First-principles data

With ωB97X-D3(BJ), we obtain for the reactant complex of the gas-phase oxygen transfer Ir(hfac)(CO) + N2O → IrO(hfac)(CO) + N2 (singlet; hfac: hexafluoroacetylacetonate) an interatomic distance R(N-O) for the bond cleaved during the reaction of 1.18 Å, a MBO(N–O) for the bond broken during the reaction of 1.84, a distance between the Ir and O atoms that become bonded in the reaction of 4.26 Å and a Mayer bond order of the Ir–O bond formed in the reaction of 0.05.
With ωB97X-D3(BJ), we obtain for the transition state of the gas-phase oxygen transfer Rh(MeCp) + N2O → RhO(MeCp) + N2 (along the triplet reaction coordinate) a distance between the N and O atoms of the bond being broken of 1.55 Å, a Mayer bond index of the breaking N···O bond of 0.74, a forming Rh–O bond length of 1.98 Å and a Mayer bond order (MBO) of the Rh–O bond being formed of 0.61.